Calculated properties

| Formula | Space group | Method | Result |
|---|---|---|---|
| BaIMnO₂ | #63 | HSE | maximum absolute local magnetic moment on Mn (atomic-sphere integration) 3.24 Bohr magnetons |
| C₁₆H₁₈N₄O₄ | #2 | r2SCAN+rVV10 shifted to the HSE06 gap | n∞ 1.77; electronic dielectric constant 3.13; index of refraction n for 589 nm light 1.83; long-wavelength birefringence 0.545; birefringence value (Δn) at λ = 589 nm 0.667; absorption threshold for vertical transitions at α = 1 μm⁻¹ 3.47 eV |